[SevenNet-l3i5 (machine-learned potential)] tetragonal ordered In₀.₂Ga₀.₈N (I4̄m2): average volume per atom = 12.6 A^3/atom
[SevenNet-l3i5 (machine-learned potential)] rhombohedral CaHOF (R3m), (0001) biaxial strain, ε = +1.6%: average volume per atom = 14.2 A^3/atom